DFT results

attack of H3PO4(aq) that breaks the Si–N bond of Si(NH2)3-NHSiH3 (a cluster representing silicon nitride), 3 additional explicit water molecules, 1 M etchant, associative mechanism; ωB97M-V/SMD//B3LYP-D4 (remark: this method missed its lab check); electronic energy ΔE of the prereaction complex referenced to the free reactants: -81.0 kJ mol⁻¹; ΔE_elec of TS1 (Si-O formation) vs. separated reactants: -76.1 kJ mol⁻¹; first-intermediate (adduct) electronic energy relative to the free reactants: -113.1 kJ mol⁻¹; E_el(TS2, 2 H transfers) − E_el(separated reactants): -89.9 kJ mol⁻¹; electronic energy ΔE of intermediate 2 (adduct) referenced to the free reactants: -159.1 kJ mol⁻¹; ΔE(TS3) vs. separated reactants (2 H transfers): -95.6 kJ mol⁻¹
attack of H3PO4(aq) that breaks the Si–N bond of SiF3-N(SiH3)2 (a cluster representing silicon nitride), 3 additional explicit water molecules, 1 M etchant, associative mechanism; ωB97M-V/SMD//B3LYP-D4 (remark: this method missed its lab check); electronic energy ΔE of the prereaction complex referenced to the free reactants: -36.2 kJ mol⁻¹; ΔE_elec of TS1 (Si-O formation) vs. separated reactants: -36.4 kJ mol⁻¹; first-intermediate (adduct) electronic energy relative to the free reactants: -66.0 kJ mol⁻¹; ΔE_elec of the H-transfer transition state TS2 vs. separated reactants: -22.0 kJ mol⁻¹; electronic energy ΔE of intermediate 2 (adduct) referenced to the free reactants: -60.3 kJ mol⁻¹; ΔE_el of the Si–N bond-breaking transition state TS3 vs. separated reactants: -37.9 kJ mol⁻¹
aqueous reaction of the OH⁻ anion with Zn(OH)(H2O)2-OIn(OH)2(H2O) (a model cluster for oxides of In, Ga, Zn or Sn, including IGZO and ITO) that breaks the Zn-O bond, 3 additional explicit water molecules, 1 M etchant, hydrolysis; ωB97M-V/SMD//B3LYP-D4 (remark: this method missed its lab check; includes the metal's uptake of water; the metal may hold too few waters; forms with a further bridge, which can be much lower, were left out); electronic energy ΔE of the prereaction complex referenced to the free reactants: -128.2 kJ mol⁻¹; TS electronic energy relative to free reactants (Zn-O bond breaking): -78.6 kJ mol⁻¹; ΔE_elec of the product complex vs. separated reactants: -106.1 kJ mol⁻¹
cleavage of the Si–C bond in Si(CH3)2(OH)-CH3, a molecular model of low-k organosilicate glass, by aqueous HF, 3 more waters included explicitly, 1 mol dm⁻³ etchant, proceeds dissociatively; ωB97M-V/SMD//B3LYP-D4 (remark: this method missed its lab check); electronic energy ΔE of the prereaction complex referenced to the free reactants: -27.8 kJ mol⁻¹; electronic energy of the first transition state relative to the separated reactants (Si-C breaks and H transfer): 121.2 kJ/mol; electronic energy of the intermediate relative to the separated reactants (with the bond broken and nothing in its place): 83.3 kJ/mol; E_el(TS2, Si–F forming) − E_el(separated reactants): 104.7 kJ mol⁻¹; ΔE_elec of the product complex vs. separated reactants: -146.8 kJ mol⁻¹
aqueous-phase reaction of F⁻ with SiH2(SiH3)-SiH3 (Si cluster model) that breaks the Si-Si bond, 3 additional explicit water molecules, 1 M etchant, associative mechanism; ωB97M-V/SMD//B3LYP-D4 (remark: this method missed its lab check); electronic energy ΔE of the prereaction complex referenced to the free reactants: -20.9 kJ mol⁻¹; ΔE_elec of TS1 (Si-F formation) vs. separated reactants: 2.4 kJ mol⁻¹; first-intermediate (adduct) electronic energy relative to the free reactants: -4.2 kJ mol⁻¹; electronic energy of the second intermediate (bond cleaved, new group on the central atom) relative to the separated reactants: 36.3 kJ mol⁻¹; electronic energy of the third transition state relative to the separated reactants (Si-O forms and H transfer): 47.0 kJ/mol; ΔE_elec of the product complex vs. separated reactants: -85.4 kJ mol⁻¹
wet chemical oxidation of the Ge-Sn bond in GeSn (cluster model GeH2(OH)-SnH3) by HO2⁻ in water, 3 additional explicit water molecules, 1 M etchant, single-step oxidation; ωB97M-V/SMD//B3LYP-D4 (remark: this method missed its lab check); electronic energy ΔE of the prereaction complex referenced to the free reactants: -38.7 kJ mol⁻¹; electronic energy of the transition state relative to the separated reactants (Ge-O forms, Sn-O forms, Ge-Sn breaks, O-O breaks and H transfer): 16.5 kJ/mol; ΔE_elec of the product complex vs. separated reactants: -395.7 kJ mol⁻¹
aqueous oxidation of the Si-Si bond of Si(OSiH3)(SiH3)2-SiH3 (a cluster model of silicon under its native oxide) by HO2⁻, multistep oxidation in 1 M etchant with 3 extra explicit solvent waters; ωB97M-V/SMD//B3LYP-D4 (remark: this method missed its lab check); electronic energy ΔE of the prereaction complex referenced to the free reactants: -27.5 kJ mol⁻¹; ΔE_elec of TS1 (Si-O formation) vs. separated reactants: -40.7 kJ mol⁻¹; electronic energy of the first intermediate relative to the separated reactants (with the bond whole): -54.7 kJ/mol; electronic energy of the second transition state relative to the separated reactants (Si-O forms and Si-O breaks): -45.1 kJ/mol; electronic energy ΔE of intermediate 2 (adduct) referenced to the free reactants: -70.4 kJ mol⁻¹; electronic energy of the third transition state relative to the separated reactants (Si-O forms, Si-Si breaks and O-O breaks): -49.1 kJ/mol
Si-N bond breaking by F⁻(aq) in SiCN modeled as a Si(CH3)(NH2)2-NHSiH3 cluster, 3 additional explicit water molecules, 1 M etchant, associative mechanism; ωB97M-V/SMD//B3LYP-D4 (remark: this method missed its lab check); electronic energy ΔE of the prereaction complex referenced to the free reactants: -44.7 kJ mol⁻¹; ΔE_elec of TS1 (Si-F formation) vs. separated reactants: -1.7 kJ mol⁻¹; first-intermediate (adduct) electronic energy relative to the free reactants: -27.9 kJ mol⁻¹; ΔE_elec of the H-transfer transition state TS2 vs. separated reactants: 13.8 kJ mol⁻¹; electronic energy ΔE of intermediate 2 (adduct) referenced to the free reactants: 2.4 kJ mol⁻¹; ΔE_el of the Si–N bond-breaking transition state TS3 vs. separated reactants: 5.1 kJ mol⁻¹
attack of HF(aq) that breaks the Si–N bond of Si(NHSiH3)2F-NHSiH3 (a cluster representing silicon nitride), 3 additional explicit water molecules, 1 M etchant, associative mechanism; ωB97M-V/SMD//B3LYP-D4 (remark: this method missed its lab check); electronic energy ΔE of the prereaction complex referenced to the free reactants: -24.9 kJ mol⁻¹; electronic energy change from the isolated reactants to the first TS (silicon–fluorine bond formation and 2 hydrogen transfers): -8.5 kJ mol⁻¹; first-intermediate (adduct) electronic energy relative to the free reactants: -44.1 kJ mol⁻¹; ΔE_elec of the H-transfer transition state TS2 vs. separated reactants: -43.0 kJ mol⁻¹; electronic energy ΔE of intermediate 2 (adduct) referenced to the free reactants: -81.4 kJ mol⁻¹; ΔE_el of the Si–N bond-breaking transition state TS3 vs. separated reactants: -51.8 kJ mol⁻¹
the aqueous cleavage of the Ge-Si bond of Ge(SiH3)F2-SiH3 (a cluster model of SiGe) by F⁻, 3 further explicit waters, etchant at 1 mol/L, associative path; ωB97M-V/SMD//B3LYP-D4 (remark: this method missed its lab check); electronic energy ΔE of the prereaction complex referenced to the free reactants: -43.4 kJ mol⁻¹; ΔE_elec of TS1 (Ge-F formation) vs. separated reactants: -38.8 kJ mol⁻¹; first-intermediate (adduct) electronic energy relative to the free reactants: -67.4 kJ mol⁻¹; E_el(TS2, Ge–O forming) − E_el(separated reactants): -6.4 kJ mol⁻¹; electronic energy ΔE of intermediate 2 (adduct) referenced to the free reactants: -10.6 kJ mol⁻¹; ΔE_el of the Ge–Si bond-breaking transition state TS3 vs. separated reactants: 65.7 kJ mol⁻¹
HF2⁻-mediated Si–O cleavage of Si(OH)3-OGe(OH)3, a cluster model of oxidized SiGe, in aqueous solution, 3 additional explicit water molecules, 1 M etchant, associative mechanism; ωB97M-V/SMD//B3LYP-D4 (remark: this method missed its lab check); electronic energy ΔE of the prereaction complex referenced to the free reactants: -69.6 kJ mol⁻¹; TS1 electronic energy relative to infinitely separated reactants (Si-F bond forming, H transferring): -43.3 kJ mol⁻¹; first-intermediate (adduct) electronic energy relative to the free reactants: -67.6 kJ mol⁻¹; ΔE_elec of the H-transfer transition state TS2 vs. separated reactants: -56.6 kJ mol⁻¹; electronic energy ΔE of intermediate 2 (adduct) referenced to the free reactants: -60.8 kJ mol⁻¹; ΔE_el of the Si–O bond-breaking transition state TS3 vs. separated reactants: -57.1 kJ mol⁻¹
Si–N bond-breaking reaction between HF2⁻ and a cluster mimicking silicon nitride (Si(NH2)2F-NHSiH3) under aqueous conditions, no further explicit waters, etchant at 1 mol/L, associative path; ωB97M-V/SMD//B3LYP-D4 (remark: this method missed its lab check; with so few waters the separated reactants lie too high, so the etchant seems too reactive); electronic energy ΔE of the prereaction complex referenced to the free reactants: -22.9 kJ mol⁻¹; ΔE_elec of TS1 (Si-F formation) vs. separated reactants: -14.2 kJ mol⁻¹; first-intermediate (adduct) electronic energy relative to the free reactants: -44.9 kJ mol⁻¹; ΔE_elec of the H-transfer transition state TS2 vs. separated reactants: -12.5 kJ mol⁻¹; electronic energy ΔE of intermediate 2 (adduct) referenced to the free reactants: -39.1 kJ mol⁻¹; ΔE_el of the Si–N bond-breaking transition state TS3 vs. separated reactants: -20.6 kJ mol⁻¹
aqueous Si(OH)2F-OSiH3 + OH⁻ reaction (Si–O cleavage, SiO2 cluster model), 3 additional explicit water molecules, 1 M etchant, associative mechanism; ωB97M-V/SMD//B3LYP-D4 (remark: this method missed its lab check); electronic energy ΔE of the prereaction complex referenced to the free reactants: -105.4 kJ mol⁻¹; electronic energy change from the isolated reactants to the first TS (silicon–oxygen bond formation and 2 hydrogen transfers): -53.8 kJ mol⁻¹; electronic energy of the intermediate (IM, adduct) relative to the separated-reactant asymptote: -112.7 kJ mol⁻¹; electronic energy change from the isolated reactants to transition state 2 (Si-O bond dissociation): -75.6 kJ mol⁻¹; ΔE_elec of the product complex vs. separated reactants: -96.9 kJ mol⁻¹
neutral Si–O bond hydrolysis in Si(OSiH3)3–OSiH3 (SiO2 cluster model) in water, 3 additional explicit water molecules, pure water, associative mechanism; ωB97M-V/SMD//B3LYP-D4 (remark: this method missed its lab check); electronic energy ΔE of the prereaction complex referenced to the free reactants: -26.3 kJ mol⁻¹; ΔE_elec of TS1 (Si-O formation) vs. separated reactants: -4.6 kJ mol⁻¹; first-intermediate (adduct) electronic energy relative to the free reactants: -10.0 kJ mol⁻¹; ΔE_elec of the H-transfer transition state TS2 vs. separated reactants: 19.2 kJ mol⁻¹; electronic energy ΔE of intermediate 2 (adduct) referenced to the free reactants: 12.9 kJ mol⁻¹; TS3 electronic energy referenced to the free reactants (Si-O bond-breaking and H-transfer step): 15.3 kJ mol⁻¹
Si–N bond cleavage in the silicon nitride cluster model Si(NH2)2(OH)-NHSiH3 by HF with H3PO4 in aqueous solution, 3 extra explicit H2O, [preassociated etchant] = 1 M, associative mechanism; ωB97M-V/SMD//B3LYP-D4 (remark: this method missed its lab check); electronic energy ΔE of the prereaction complex referenced to the free reactants: -71.8 kJ mol⁻¹; first-intermediate (adduct) electronic energy relative to the free reactants: -171.4 kJ mol⁻¹; E_el(TS2, Si–O forming) − E_el(separated reactants): -135.8 kJ mol⁻¹; electronic energy ΔE of intermediate 2 (adduct) referenced to the free reactants: -162.5 kJ mol⁻¹; ΔE(TS3) vs. separated reactants (2 H transfers): -150.0 kJ mol⁻¹; IM3 adduct electronic energy (vs. free reactants): -200.9 kJ mol⁻¹
aqueous-phase HF2⁻ attack cleaving the Si–O linkage of a SiF3-OAs(OH)2 cluster representing arsenic-doped oxide, 3 additional explicit water molecules, 1 M etchant, associative mechanism; ωB97M-V/SMD//B3LYP-D4 (remark: this method missed its lab check); electronic energy ΔE of the prereaction complex referenced to the free reactants: -45.6 kJ mol⁻¹; TS1 electronic energy relative to infinitely separated reactants (Si-O bond forming, H transferring): -48.4 kJ mol⁻¹; first-intermediate (adduct) electronic energy relative to the free reactants: -64.4 kJ mol⁻¹; electronic energy of the second transition state relative to the separated reactants (Si-F forms and H transfer): -43.9 kJ/mol; electronic energy ΔE of intermediate 2 (adduct) referenced to the free reactants: -101.3 kJ mol⁻¹; ΔE_el of the Si–O bond-breaking transition state TS3 vs. separated reactants: -72.1 kJ mol⁻¹
F⁻ attack on the germanium model cluster GeH2(OH)-GeH3 with Ge–Ge bond rupture in aqueous solution, 3 additional explicit water molecules, 1 M etchant, associative mechanism; ωB97M-V/SMD//B3LYP-D4 (remark: this method missed its lab check); electronic energy ΔE of the prereaction complex referenced to the free reactants: -39.2 kJ mol⁻¹; first-intermediate (adduct) electronic energy relative to the free reactants: -21.9 kJ mol⁻¹; ΔE‡_elec (separated reactants → TS2, Ge–Ge bond rupture): 47.6 kJ mol⁻¹; electronic energy of the second intermediate (bond cleaved, new group on the central atom) relative to the separated reactants: 48.5 kJ mol⁻¹; electronic energy of the third intermediate relative to the separated reactants (with the bond broken and a new group on the center): 44.5 kJ/mol; ΔE_elec of hydrogen-transfer TS4 relative to infinitely separated reactants: 74.4 kJ mol⁻¹
the aqueous cleavage of the Si-Si bond of SiH3-SiH3 (a cluster model of silicon) by F⁻, 3 further explicit waters, etchant at 1 mol/L, associative path; ωB97M-V/SMD//B3LYP-D4 (remark: this method missed its lab check); electronic energy ΔE of the prereaction complex referenced to the free reactants: -21.2 kJ mol⁻¹; ΔE_elec of TS1 (Si-F formation) vs. separated reactants: -1.5 kJ mol⁻¹; first-intermediate (adduct) electronic energy relative to the free reactants: -6.6 kJ mol⁻¹; electronic energy of the second intermediate (bond cleaved, new group on the central atom) relative to the separated reactants: 33.8 kJ mol⁻¹; electronic energy of the third intermediate relative to the separated reactants (with the bond broken and a new group on the center): 18.5 kJ/mol; ΔE_elec of hydrogen-transfer TS4 relative to infinitely separated reactants: 35.3 kJ mol⁻¹
aqueous-phase scission of the indium–nitrogen bond in In(OH)2(H2O)-NHIn(OH)2(H2O) (a molecular model for InN) by HF, pathway with the entering group first bound to the metal, at 1 M etchant with 3 more explicit waters; ωB97M-V/SMD//B3LYP-D4 (remark: this method missed its lab check; includes the metal's uptake of water; the metal may hold too few waters; forms with a further bridge, which can be much lower, were left out); electronic energy ΔE of the prereaction complex referenced to the free reactants: -122.7 kJ mol⁻¹; ΔE_elec of TS1 (In-F formation) vs. separated reactants: -105.3 kJ mol⁻¹; electronic energy of the uncleaved intermediate with a new non-water group attached to the metal, relative to the sum of the isolated reactant energies: -138.2 kJ mol⁻¹; electronic energy of TS2 (In-N bond cleavage and H transfer) relative to the separated reactants: -64.4 kJ mol⁻¹; ΔE_elec of the product complex vs. separated reactants: -129.4 kJ mol⁻¹
the aqueous cleavage of the Si-C bond of Si(OH)F2-CH3 (a cluster model of a low-k organosilicate) by HF2⁻, 3 further explicit waters, etchant at 1 mol/L, associative path; ωB97M-V/SMD//B3LYP-D4 (remark: this method missed its lab check); electronic energy ΔE of the prereaction complex referenced to the free reactants: -34.6 kJ mol⁻¹; ΔE_elec of TS1 (Si-F formation) vs. separated reactants: -32.1 kJ mol⁻¹; first-intermediate (adduct) electronic energy relative to the free reactants: -49.9 kJ mol⁻¹; electronic energy of the second transition state relative to the separated reactants (Si-F forms and H transfer): 1.9 kJ/mol; electronic energy ΔE of intermediate 2 (adduct) referenced to the free reactants: -8.2 kJ mol⁻¹; ΔE(TS3) vs. separated reactants (3 H transfers): 8.4 kJ mol⁻¹
aqueous cleavage of the Si-Si bond of SiH2-SiH2 in the ring SiH2(SiH2)4 (a cluster model of amorphous silicon) by F⁻, 3 additional explicit water molecules, 1 M etchant, associative mechanism; ωB97M-V/SMD//B3LYP-D4 (remark: this method missed its lab check); electronic energy ΔE of the prereaction complex referenced to the free reactants: -44.2 kJ mol⁻¹; ΔE_elec of TS1 (Si-F formation) vs. separated reactants: -11.3 kJ mol⁻¹; first-intermediate (adduct) electronic energy relative to the free reactants: -19.4 kJ mol⁻¹; electronic energy of the second intermediate (bond cleaved, new group on the central atom) relative to the separated reactants: 6.4 kJ mol⁻¹; electronic energy of the third intermediate relative to the separated reactants (with the bond broken and a new group on the center): -1.1 kJ/mol; ΔE_elec of hydrogen-transfer TS4 relative to infinitely separated reactants: 20.9 kJ mol⁻¹
aqueous cleavage of the Si-O bond of SiF3-OSO2OH (a cluster model of SiO2 in sulfuric acid) by HF, 3 additional explicit water molecules, 1 M etchant, associative mechanism; ωB97M-V/SMD//B3LYP-D4 (remark: this method missed its lab check); electronic energy ΔE of the prereaction complex referenced to the free reactants: -93.5 kJ mol⁻¹; electronic energy change from the isolated reactants to the first TS (silicon–fluorine bond formation and 2 hydrogen transfers): -82.4 kJ mol⁻¹; electronic energy of the intermediate (IM, adduct) relative to the separated-reactant asymptote: -129.2 kJ mol⁻¹; ΔE_elec of the product complex vs. separated reactants: -127.6 kJ mol⁻¹
Si–O bond scission in aqueous Si(OSiH3)F2-OSiH3, a molecular model of SiO2, by H2O with the aid of H2SO4, 3 extra explicit H2O, [preassociated etchant] = 1 M, associative mechanism; ωB97M-V/SMD//B3LYP-D4 (remark: this method missed its lab check); electronic energy ΔE of the prereaction complex referenced to the free reactants: -33.2 kJ mol⁻¹; ΔE_elec of TS1 (Si-O formation) vs. separated reactants: -11.1 kJ mol⁻¹; first-intermediate (adduct) electronic energy relative to the free reactants: -27.6 kJ mol⁻¹; E_el(TS2, 2 H transfers) − E_el(separated reactants): 0.9 kJ mol⁻¹; electronic energy ΔE of intermediate 2 (adduct) referenced to the free reactants: -19.0 kJ mol⁻¹; ΔE_el of the Si–O bond-breaking transition state TS3 vs. separated reactants: -12.6 kJ mol⁻¹
the aqueous cleavage of the Sn-O bond of Sn(OH)3-OSi(OH)3 (a cluster model of a silicate of Sn) by HF with H3O⁺, 3 further explicit waters, etchant at 1 mol/L, its parts already together, a path on which the metal first binds the new group; ωB97M-V/SMD//B3LYP-D4 (remark: this method missed its lab check; includes the metal's uptake of water; the metal may hold too few waters; forms with a further bridge, which can be much lower, were left out); electronic energy ΔE of the prereaction complex referenced to the free reactants: -141.7 kJ mol⁻¹; ΔE_elec of TS1 (Sn-F formation) vs. separated reactants: -115.9 kJ mol⁻¹; ΔE_el(INT1, bond intact, new non-aqua ligand on the metal) vs. separated reactants: -180.5 kJ mol⁻¹; E_el(TS2, 2 H transfers) − E_el(separated reactants): -141.5 kJ mol⁻¹; second-intermediate electronic energy (bond not yet cleaved, incoming non-water group coordinated to the metal, zero at infinitely separated reactants): -152.1 kJ mol⁻¹; ΔE_el of the Sn–O bond-breaking transition state TS3 vs. separated reactants: -115.3 kJ mol⁻¹
Sn-O bond breaking by F⁻(aq) in SnO2 modeled as a Sn(OH)3-OSn(OH)3 cluster, 1 further explicit water, etchant at 1 mol/L, a path on which the metal first binds the new group; ωB97M-V/SMD//B3LYP-D4 (remark: this method missed its lab check; includes the metal's uptake of water; the metal may hold too few waters; with so few waters the separated reactants lie too high, so the etchant seems too reactive; forms with a further bridge, which can be much lower, were left out); electronic energy ΔE of the prereaction complex referenced to the free reactants: -104.7 kJ mol⁻¹; TS1 electronic energy relative to infinitely separated reactants (Sn-F bond forming, H transferring): -106.4 kJ mol⁻¹; ΔE_el(INT1, bond intact, new non-aqua ligand on the metal) vs. separated reactants: -156.6 kJ mol⁻¹; ΔE_elec of the H-transfer transition state TS2 vs. separated reactants: -97.6 kJ mol⁻¹; second-intermediate electronic energy (bond not yet cleaved, incoming non-water group coordinated to the metal, zero at infinitely separated reactants): -179.3 kJ mol⁻¹; ΔE_el of the Sn–O bond-breaking transition state TS3 vs. separated reactants: -109.2 kJ mol⁻¹
the aqueous cleavage of the Si-Si bond of Si(OH)3-SiH3 (a cluster model of silicon) by water (helped by H3PO4), 3 further explicit waters, etchant at 1 mol/L, associative path; ωB97M-V/SMD//B3LYP-D4 (remark: this method missed its lab check); electronic energy ΔE of the prereaction complex referenced to the free reactants: -44.0 kJ mol⁻¹; ΔE_elec of TS1 (Si-O formation) vs. separated reactants: 5.2 kJ mol⁻¹; electronic energy of the intermediate (IM, adduct) relative to the separated-reactant asymptote: 3.6 kJ mol⁻¹; electronic energy of the second transition state relative to the separated reactants (Si-Si breaks and 3 H transfers): 46.6 kJ/mol; ΔE_elec of the product complex vs. separated reactants: -144.3 kJ mol⁻¹
aqueous cleavage of the Ge-O bond of Ge(GeH3)3-OH (a cluster model of germanium) by HF with H3O⁺, 3 extra explicit H2O, [preassociated etchant] = 1 M, associative mechanism; ωB97M-V/SMD//B3LYP-D4 (remark: this method missed its lab check); electronic energy ΔE of the prereaction complex referenced to the free reactants: -63.1 kJ mol⁻¹; TS1 electronic energy relative to infinitely separated reactants (Ge-F bond forming, H transferring): -53.3 kJ mol⁻¹; electronic energy of the intermediate (IM, adduct) relative to the separated-reactant asymptote: -60.5 kJ mol⁻¹; electronic energy of TS2 (Ge-O bond cleavage and H transfer) relative to the separated reactants: -56.9 kJ mol⁻¹; ΔE_elec of the product complex vs. separated reactants: -73.0 kJ mol⁻¹
aqueous GeH(SiH3)(OH)-SiH3 + HF2⁻ reaction (Ge–Si cleavage, SiGe cluster model), 1 M etchant, +3 explicit H2O, direct reaction, no adduct formed; ωB97M-V/SMD//B3LYP-D4 (remark: this method missed its lab check); electronic energy ΔE of the prereaction complex referenced to the free reactants: -40.9 kJ mol⁻¹; electronic energy of the transition state relative to the separated reactants (Ge-F forms, Ge-Si breaks and H transfer): 88.7 kJ/mol; ΔE_elec of the product complex vs. separated reactants: -71.1 kJ mol⁻¹
the aqueous cleavage of the Si-H bond of Si(BH3⁻)(SiH3)(OH)-H (a cluster model of silicon with boron) by water, 3 further explicit waters, in pure water, direct path with no adduct; ωB97M-V/SMD//B3LYP-D4 (remark: this method missed its lab check); electronic energy ΔE of the prereaction complex referenced to the free reactants: -33.5 kJ mol⁻¹; electronic energy of the transition state relative to the separated reactants (Si-O forms, Si-H breaks and 3 H transfers): 109.2 kJ/mol; ΔE_elec of the product complex vs. separated reactants: -81.7 kJ mol⁻¹
Si–N bond-breaking reaction between HF2⁻ and a cluster mimicking silicon nitride (Si(NHSiH3)(NH2)2-NH2) under aqueous conditions, 3 additional explicit water molecules, 1 M etchant, associative mechanism; ωB97M-V/SMD//B3LYP-D4 (remark: this method missed its lab check); electronic energy ΔE of the prereaction complex referenced to the free reactants: -49.8 kJ mol⁻¹; ΔE_elec of TS1 (Si-F formation) vs. separated reactants: -49.8 kJ mol⁻¹; electronic energy of the intermediate (IM, adduct) relative to the separated-reactant asymptote: -109.7 kJ mol⁻¹; electronic energy change from the isolated reactants to transition state 2 (Si-N bond dissociation): -76.6 kJ mol⁻¹; ΔE_elec of the product complex vs. separated reactants: -100.8 kJ mol⁻¹
aqueous oxidation of the Si-Si bond of Si(OH)3-SiH3 (a cluster model of silicon) by peracetic acid with HF, 3 additional explicit water molecules, 1 M preassociated etchant, stepwise oxidation; ωB97M-V/SMD//B3LYP-D4 (remark: this method missed its lab check); electronic energy ΔE of the prereaction complex referenced to the free reactants: -46.7 kJ mol⁻¹; electronic energy change from the isolated reactants to the first TS (silicon–oxygen bond formation and 2 hydrogen transfers): 5.0 kJ mol⁻¹; electronic energy of the intermediate (IM, adduct) relative to the separated-reactant asymptote: 2.9 kJ mol⁻¹; electronic energy of the second transition state relative to the separated reactants (Si-O forms, Si-Si breaks, O-O breaks and H transfer): 20.3 kJ/mol; ΔE_elec of the product complex vs. separated reactants: -603.1 kJ mol⁻¹
aqueous GeH2(OH)-SnH3 + OH⁻ reaction (Ge–Sn cleavage, GeSn cluster model), 1 M etchant, +3 explicit H2O, direct reaction, no adduct formed; ωB97M-V/SMD//B3LYP-D4 (remark: this method missed its lab check); electronic energy ΔE of the prereaction complex referenced to the free reactants: -47.2 kJ mol⁻¹; electronic energy of the first transition state relative to the separated reactants (Ge-O forms, Ge-Sn breaks and H transfer): 11.3 kJ/mol; electronic energy of the post-cleavage intermediate (new group on the central atom) minus the sum of the electronic energies of the isolated reactants: -49.7 kJ mol⁻¹; ΔE_elec of the H-transfer transition state TS2 vs. separated reactants: 27.0 kJ mol⁻¹; ΔE_elec of the product complex vs. separated reactants: -32.0 kJ mol⁻¹